- the reaction cyclo[CCCHCHCH]* → CHCHCCCH* on Co/Si-terminated CoSi(100) precovered with 16.2 Si per nm², 1.17 nm² cell: optB88-vdW//rev-vdW-DF2 (remark: the same calculation in rev-vdW-DF2 missed its lab check on clean surfaces' barriers; the surface itself rearranges; the layer rearranges into a lower form than its reference; an adsorbed state may be short-lived; the barrier may be far too high, as the path may not begin at the reactant's lowest pose; the layer is metastable) reverse activation barrier from the adsorbed product 1.76 eV